First-principles data

wurtzite gallium mononitride in P6₃mc, Fᵢ–Mn_Ga pair, charge +2, spin 1/2, about Cs symmetry, nucleus: Ga with 4 N at 1.92 to 2.01 Å, 3.04 Å from the atom with the most spin, mean of 2 alike by DD-PBE0 on HSE06 geometries (remark: may be spin-contaminated; the isotropic part lacks core polarization) -> ⁶⁹Ga isotropic hyperfine coupling 31.4 MHz, b(⁶⁹Ga) (axial hf term, A∥ = a + 2b) 2.86 MHz
β-Ga2O3 in C2/m, Be on Ga's site next to Cl on O's site, charge +1, spin 1/2, on the Ga site with 4 O at a mean 1.84 Å and the O site with 3 Ga at a mean 1.91 Å, about C1 symmetry, nucleus: Ga with 4 O at 1.82 to 1.88 Å, 3.27 Å from the atom with the most spin by DD-PBE0 on HSE06 geometries (remark: the isotropic part lacks core polarization) -> ⁶⁹Ga isotropic hyperfine coupling -34.6 MHz, b(⁶⁹Ga) (axial hf term, A∥ = a + 2b) 0.54 MHz
zinc-blende GaP in F-43m, Si on Ga's site next to Si on Ga's site, charge +1, spin 1/2, about C2v symmetry, nucleus: Ga with 4 P at 2.34 to 2.37 Å, 3.86 Å from the atom with the most spin, mean of 2 alike by r2SCAN on HSE06 geometries (remark: the isotropic part lacks core polarization; in a test radical the isotropic part was over 25% off the all-electron value) -> ⁶⁹Ga isotropic hyperfine coupling 240 MHz, b(⁶⁹Ga) (axial hf term, A∥ = a + 2b) 8.87 MHz
ZB gallium monoarsenide, Ti_Ga, charge -1, spin 1, about Td symmetry, nucleus: Ga with 4 As at 2.42 to 2.47 Å, 4.03 Å from the atom with the most spin, mean of 12 alike by DFT-HSE06 (remark: the isotropic part lacks core polarization) -> ⁶⁹Ga isotropic hyperfine coupling 51.2 MHz, b(⁶⁹Ga) (axial hf term, A∥ = a + 2b) 1.12 MHz
indium gallium zinc oxide in P2/m, W_In–Li_Zn pair, Ga and Zn ordered in rows, charge +1, spin 1/2, on the In site with 6 O at a mean 2.19 Å, about C1 symmetry, nucleus: Ga with 5 O at 1.84 to 2.11 Å, 3.6 Å from the atom with the most spin by PBEsol on HSE06 geometries (remark: sensitive to the k-mesh; the isotropic part lacks core polarization) -> ⁶⁹Ga isotropic hyperfine coupling 23.1 MHz, b(⁶⁹Ga) (axial hf term, A∥ = a + 2b) 1.42 MHz
α-germanium, Va_Ge–Ga_Ge pair, at the measured lattice, charge -2, spin 1/2, about Cs symmetry, nucleus: Ga with 3 Ge at 2.43 Å, part of the defect, 3.73 Å from the atom with the most spin by DFT-HSE06 (remark: probably depends on the cell's size; sensitive to the k-mesh; the isotropic part lacks core polarization) -> ⁶⁹Ga isotropic hyperfine coupling -14.0 MHz, b(⁶⁹Ga) (axial hf term, A∥ = a + 2b) 2.21 MHz
sapphire (aluminum(III) oxide), Ga_Al–Ca_Al pair, charge 0, spin 1/2, about C1 symmetry, nucleus: Ga with 5 O at 1.84 to 2.10 Å, part of the defect, 2.3 Å from the atom with the most spin by PBEsol on HSE06 geometries (remark: the isotropic part lacks core polarization) -> ⁶⁹Ga isotropic hyperfine coupling -41.8 MHz, b(⁶⁹Ga) (axial hf term, A∥ = a + 2b) -0.77 MHz
3C-carborundum in F4̄3m, Ga_Si, 3C polytype, charge 0, spin 1/2, about C3v symmetry, nucleus: Ga with 4 C at 1.98 to 2.11 Å, part of the defect, 2.11 Å from the atom with the most spin by r2SCAN on HSE06 geometries (remark: the isotropic part lacks core polarization; in a test radical the isotropic part was over 25% off the all-electron value) -> ⁶⁹Ga isotropic hyperfine coupling -99.1 MHz, b(⁶⁹Ga) (axial hf term, A∥ = a + 2b) 21.7 MHz